DFT results

| Crystal | System | Theory | Remark | Overall permeation barrier along the optimal minimum-energy path (MEP) through the glass, referenced to the isolated gas species [eV] | Activation energy for diffusion, from the most stable site to the top of the easiest path through the glass [eV] | ZPE correction to the activation energy of permeation [eV] |
|---|---|---|---|---|---|---|
| non-crystalline Sc2O3 | one Ne atom, at one cell's bottleneck, in a ring of 4 Sc and 4 O atoms, centred 1.92 Å from the nearest atom of the undisturbed glass, closest contact Ne to O 2.16 Å | r2SCAN+rVV10 | not checked against measurements; a learned potential made the glass | 2.12 | 1.38 | 0.05 |